Computed values

When HfCuZn intermetallic (P31m) is calculated with AM05, the electronic DOS in a window of about ±0.4 eV centered on the Fermi energy is 0.635 states/eV per atom.

When a neutral Ag-on-Cu antisite in AuAgCu2 (Pmmm) (32-atom cell) is calculated with HSE06 hybrid DFT, the electronic DOS in a window of about ±0.4 eV centered on the Fermi energy is 0.220 states/eV per atom.

When Os_Fe in iron germanide (Fe3Ge2) (C2/m) (sublattice concentration 1/18) is calculated with r2SCAN meta-GGA, the electronic DOS in a window of about ±0.4 eV centered on the Fermi energy is 0.464 states/eV per atom, the spin polarization near the Fermi level is -13.53 %, the net spin magnetization integrated over the cell is 39.04 μB and the largest local magnetic moment (spin contribution) is 2.533 μB.

When Bi substituting for Ti (7-fold site) in Ti5Se4 (I4/m) (10% Bi) is calculated with r2SCAN+SOC, the electronic DOS in a window of about ±0.4 eV centered on the Fermi energy is 0.683 states/eV per atom.

When Ta_Ti in scandium titanium silicide (ScTiSi) (P4/nmm) (sublattice concentration 1/8) is calculated with SCAN, the electronic DOS in a window of about ±0.4 eV centered on the Fermi energy is 0.776 states/eV per atom.

When Pb_Mg in Mg2Au9Ag intermetallic (P4/mmm) (sublattice concentration 1/4) is calculated with rev-vdW-DF2, the electronic DOS in a window of about ±0.4 eV centered on the Fermi energy is 0.316 states/eV per atom.

When Sn_Ir in A15 V3Ir (sublattice concentration 1/8) is calculated with HLE17, the electronic DOS in a window of about ±0.4 eV centered on the Fermi energy is 1.064 states/eV per atom.

We ran HISS on HfZr5Al6 (C2/m) (middle pair) and found that its electronic DOS in a window of about ±0.4 eV centered on the Fermi energy is 0.477 states/eV per atom.

We ran r2SCAN meta-GGA on Mn_V (site 2 of 2) in tantalum vanadium carbide (Ta4V3C7) (R-3m) (x_Mn = 11.1%) and found that its electronic DOS in a window of about ±0.4 eV centered on the Fermi energy is 0.439 states/eV per atom, its spin polarization near the Fermi level is 7.48 %, its net spin magnetization integrated over the cell is 4.029 μB and its largest local magnetic moment (spin contribution) is 2.913 μB.

When Ga substituting for B in NiB (C2/c) (1 in 16) is calculated with r2SCAN+SOC, the electronic DOS in a window of about ±0.4 eV centered on the Fermi energy is 0.435 states/eV per atom.

We ran N12 on Si substituting for Ge (10-fold site) in ZrTi6Ge4 (C2/m) (1 in 12) and found that its electronic DOS in a window of about ±0.4 eV centered on the Fermi energy is 1.015 states/eV per atom.

We ran DFT (PBEsol) on P_Ru^{0} in SrRu2SiP (I4mm) (25-atom host supercell) and found that its electronic DOS in a window of about ±0.4 eV centered on the Fermi energy is 0.444 states/eV per atom.

We ran DFT-LDA on O_i^{0} in ordered W0.625Mo0.375 (Pmm2) (32-atom host supercell) and found that its electronic DOS in a window of about ±0.4 eV centered on the Fermi energy is 0.575 states/eV per atom.

We ran DFT-LDA on Ni substituting for Co in Ca2CoC2N2 (C2/c) (1 in 4) and found that its electronic DOS in a window of about ±0.4 eV centered on the Fermi energy is 0.278 states/eV per atom.

We ran AM05 on Ag2V3S6Te (P-62m) and found that its electronic DOS in a window of about ±0.4 eV centered on the Fermi energy is 0.451 states/eV per atom.

We ran rVV10 on hafnium zirconium vanadium selenide (HfZrV2Se8) (C2/m) and found that its electronic DOS in a window of about ±0.4 eV centered on the Fermi energy is 0.559 states/eV per atom and its largest local magnetic moment (spin contribution) is 1.267 μB.

When RuCoCu2Al6 intermetallic (P3m1) is calculated with DFT (PBEsol), the electronic DOS in a window of about ±0.4 eV centered on the Fermi energy is 0.392 states/eV per atom.

We ran r2SCAN+D3(BJ) on P substituting for Se (site 2 of 3) in TaWSSe3 (P-3m1) (1 in 18) and found that its electronic DOS in a window of about ±0.4 eV centered on the Fermi energy is 0.315 states/eV per atom.

We ran HSE06 hybrid DFT on V_Sn^{0} in SnSi5CGe5 (Pmm2) (48-atom host supercell) and found that its electronic DOS in a window of about ±0.4 eV centered on the Fermi energy is 0.069 states/eV per atom.

When Au_Al^{0} in YAu8Al4 intermetallic (P-1) (26-atom host supercell) is calculated with HSE06 hybrid DFT, the electronic DOS in a window of about ±0.4 eV centered on the Fermi energy is 0.294 states/eV per atom.

When LaPt3Al2 intermetallic (Cmcm) is calculated with rev-vdW-DF2, the electronic DOS in a window of about ±0.4 eV centered on the Fermi energy is 0.449 states/eV per atom.

When Sn4P7N (R3) is calculated with WC, the electronic DOS in a window of about ±0.4 eV centered on the Fermi energy is 0.260 states/eV per atom.

We ran PBEsol+SOC on V_C^{0} in RbAmCO5 (P6_3/mmc) (48-atom host supercell) (remark: doubtful) and found that its electronic DOS in a window of about ±0.4 eV centered on the Fermi energy is 0.400 states/eV per atom.

When Ta2Nb4CN5 (P-6m2) is calculated with vdW-DF3-opt2, the electronic DOS in a window of about ±0.4 eV centered on the Fermi energy is 0.298 states/eV per atom.